Simulation summary

NpTl2Br2Cl4 (No. 12) by r²SCAN+rVV10 -> absolute local spin moment on Np including SOC 2.72 μ_B
Ba2CmTiO6 (No. 225) by r2SCAN -> Cm-site μ_spin magnitude (incl. SO coupling) 5.45 μ_B, total spin magnetic moment with spin-orbit coupling 5.82 μB per formula unit
K4YNp3Se8 (R-3m) by r²SCAN+rVV10 -> absolute local spin moment on Np including SOC 3.61 μ_B, total spin magnetic moment with spin-orbit coupling 11.64 μB per formula unit
TaFe4Ir (F-43m) by r2SCAN -> absolute local spin moment on Ta including SOC 0.50 μ_B, absolute local spin moment on Fe including SOC 2.61 μ_B, absolute local spin moment on Ir including SOC 0.62 μ_B, total spin magnetic moment with spin-orbit coupling 9.97 μB per formula unit
VMnFrF6 (No. 74) by r²SCAN+U -> absolute local spin moment on Mn including SOC 4.21 μ_B, absolute local spin moment on V including SOC 1.53 μ_B
CrBi3O7 (No. 20) by r²SCAN+U -> absolute local spin moment on Cr including SOC 2.07 μ_B
PtTiP (No. 189) by r2SCAN -> absolute local spin moment on Ti including SOC 0.17 μ_B, total spin magnetic moment with spin-orbit coupling 0.23 μB per formula unit
UCl4F (I4/m) by r²SCAN+rVV10 -> absolute local spin moment on U including SOC 0.91 μ_B